Cu2CdGeS2Se2 (Fmm2); PBEsol; calculated band gap 0.16 eV
InGaAl2N4 (Amm2); HSE06; calculated band gap 2.90 eV
Ga5AlN6 (Cmmm); HISS; calculated band gap 2.60 eV
SrAg2Y (Fm-3m), lattice parameters set to SrMg2Y values; HSE06; calculated band gap 0.00 eV
ScMoC2 (P63/mmc); HSE12+SOC; calculated band gap 0.00 eV
Sr3P2 (tristrontium diphosphide) (P-3m1); PBEsol; calculated band gap 0.55 eV
TeS2 (tellurium disulfide) (C2), under +6.75% shear between [001] and [010]; M05-2X; calculated band gap 4.25 eV
Zn4SeS2Te (Cm), +2.4% uniaxial deformation along [100]; vdW-DF-cx; calculated band gap 0.80 eV